[transition-state theory on HSE06-D3(BJ)//r2SCAN+rVV10 with a ωB97M-V cluster correction] hydrogen-passivated Si(100)-2×1 surface with one hydrogen atom on each dimer atom, etch step (*Si)2(*SiH)Si(NH2) + HCl(g) → (*Si)2SiCl(NH2) + *SiH2 (HCl breaking the Si-Si dimer bond), simulation box with 1.18 nm² in-plane area (remark: r2SCAN+rVV10 missed its lab check on barriers; a higher saddle may lie on the way): base-10 logarithm of the reaction rate in s⁻¹ per unoccupied site, starting from the gaseous reactant at 1 Torr and 25 °C = -14.1, base-10 logarithm of the reaction rate in s⁻¹ per unoccupied site, starting from the gaseous reactant at 1 Torr and 250 °C = -7.0, base-10 logarithm of the reaction rate in s⁻¹ per unoccupied site, starting from the gaseous reactant at 1 Torr and 600 °C = -3.0